First-principles data

Fe5CoNi4 in P4/m by HISS (remark: doubtful: the cells may be in different spin or electronic states, so their differences needn't come from the stated change) -> density of states within about 0.2 eV of the Fermi level 0.245 states/eV per atom, spin polarisation near the Fermi level -17.72 %, largest spin moment on one atom 3.391 μB
Ag2Al in C2/c, (001) facet, slab thickness = 11.5 Å by MGGAC -> density of states within about 0.2 eV of the Fermi level 0.287 states/eV per atom
Ru2CuAl3 in Cmmm, (010) facet, slab thickness = 6.2 Å by hybrid DFT (HSE06) -> density of states within about 0.2 eV of the Fermi level 0.339 states/eV per atom
MnFe2B in I-4, (100) surface, 8.3 Å film by DFT-PBEsol (remark: doubtful) -> density of states within about 0.2 eV of the Fermi level 1.090 states/eV per atom, spin polarisation near the Fermi level -7.37 %, largest spin moment on one atom 2.372 μB
BaLa2Se3 in P-3m1, (10-10) surface, 7.5 Å film by HSE12 -> density of states within about 0.2 eV of the Fermi level 0.583 states/eV per atom
PdNi2Sn4 in R-3m, (0001) facet, slab thickness = 8.9 Å by GAM -> density of states within about 0.2 eV of the Fermi level 0.640 states/eV per atom
MgCoAs in Pnma, (010) facet, slab thickness = 3.9 Å by DFT-PBEsol -> density of states within about 0.2 eV of the Fermi level 0.770 states/eV per atom
Ru2AgCu3 in Amm2 by DFT-PBEsol -> density of states within about 0.2 eV of the Fermi level 1.152 states/eV per atom
TiIrZn2 in F-43m, (110) facet, slab thickness = 12.9 Å by r2SCAN+SOC (remark: doubtful: the cells may differ in a second way, such as a distortion that only some of them made, so their differences needn't come from the stated change) -> density of states within about 0.2 eV of the Fermi level 0.571 states/eV per atom
Y3RhAl3Sn2 in P-62m, (10-10) surface, 12.4 Å film by hybrid DFT (HSE06) -> density of states within about 0.2 eV of the Fermi level 0.339 states/eV per atom
Hf3ZrC2N2 in R3m, (11-20) surface, 4.8 Å film by DFT (r2SCAN) -> density of states within about 0.2 eV of the Fermi level 0.312 states/eV per atom
Zr2RuGe2 in P4/mbm, (100) facet, slab thickness = 9.7 Å by r2SCAN+D3(BJ) -> density of states within about 0.2 eV of the Fermi level 0.659 states/eV per atom
VCo4Ga3 in I4/mmm, (100) surface, 6.0 Å film by DFT (r2SCAN) (remark: doubtful) -> density of states within about 0.2 eV of the Fermi level 0.598 states/eV per atom, spin polarisation near the Fermi level -34.00 %, largest spin moment on one atom 1.239 μB
Ca2Rh2Sb in C2/c, (100) facet, slab thickness = 14.4 Å by hybrid DFT (HSE06) -> density of states within about 0.2 eV of the Fermi level 0.271 states/eV per atom
Y5Ag in P4/mmm, (110) surface, 10.0 Å film by SOGGA -> density of states within about 0.2 eV of the Fermi level 1.757 states/eV per atom
Y2C electride in R-3m, (11-20) surface, 5.3 Å film by DFT (LDA) -> density of states within about 0.2 eV of the Fermi level 1.203 states/eV per atom
YMnAu4 in P4/mmm by DFT-PBEsol -> density of states within about 0.2 eV of the Fermi level 0.344 states/eV per atom, spin polarisation near the Fermi level -6.11 %, shear modulus (Hill average) 37.34 GPa, Young's modulus (Hill average) 102.0 GPa, elastic constant C11 145.1 GPa, elastic constant C12 117.6 GPa
Y3Pt2Ni, (110)-oriented film, ~12 Å thick ({110} of the parent cubic lattice), outermost Pt replaced by Au by DFT (r2SCAN) (remark: doubtful) -> density of states within about 0.2 eV of the Fermi level 0.560 states/eV per atom
Y2Pt2Bi in P4/mbm by AM05 (remark: doubtful) -> density of states within about 0.2 eV of the Fermi level 0.412 states/eV per atom
Pt2Te in P6_3/mmc, (0001) facet, slab thickness = 13.0 Å by r2SCAN+SOC -> density of states within about 0.2 eV of the Fermi level 0.379 states/eV per atom
Ca2Mg3Au2Ga in Cm, (010) surface, 10.9 Å film by DFT (r2SCAN) (remark: doubtful) -> density of states within about 0.2 eV of the Fermi level 0.529 states/eV per atom
PtCu2 in P-3m1, (11-20) facet, slab thickness = 6.7 Å by hybrid DFT (HSE06) -> density of states within about 0.2 eV of the Fermi level 0.280 states/eV per atom
Y2PtAl in P4/mmm, (110) facet, slab thickness = 5.0 Å by r2SCAN+D3(BJ)+SOC -> density of states within about 0.2 eV of the Fermi level 1.176 states/eV per atom
Cu8Sn in I4/mmm, (110) facet, slab thickness = 11.0 Å by hybrid DFT (HSE06) -> density of states within about 0.2 eV of the Fermi level 0.249 states/eV per atom
Pt2Cu in R-3m, (10-11) facet, slab thickness = 11.6 Å by BEEF-vdW -> density of states within about 0.2 eV of the Fermi level 1.081 states/eV per atom
paramontroseite vanadium dioxide, (100) facet, slab thickness = 18.5 Å by DFT-PBEsol -> density of states within about 0.2 eV of the Fermi level 0.408 states/eV per atom, spin polarisation near the Fermi level 96.37 %, largest spin moment on one atom 0.918 μB
CaYPt4In2 in P-6m2, (11-20) facet, slab thickness = 9.1 Å by DFT (r2SCAN) -> density of states within about 0.2 eV of the Fermi level 0.431 states/eV per atom
Mn2Fe in C2/m, (100) facet, slab thickness = 17.3 Å by BEEF-vdW -> density of states within about 0.2 eV of the Fermi level 1.258 states/eV per atom
Y6Al2C in Fm-3m by DFT-PBEsol -> density of states within about 0.2 eV of the Fermi level 0.656 states/eV per atom, shear modulus (Hill average) 45.40 GPa, Young's modulus (Hill average) 109.8 GPa, elastic constant C11 116.0 GPa, elastic constant C12 36.35 GPa, elastic constant C44 49.53 GPa
Pd4Si in P4/nbm by optB86b-vdW -> density of states within about 0.2 eV of the Fermi level 0.450 states/eV per atom
Y2Sc3 in I4/mmm, (110) surface, 4.8 Å film by DFT (r2SCAN) -> density of states within about 0.2 eV of the Fermi level 2.936 states/eV per atom
Y5PtAu4 in P4/mmm, (110) surface, 10.0 Å film by hybrid DFT (HSE06) -> density of states within about 0.2 eV of the Fermi level 0.655 states/eV per atom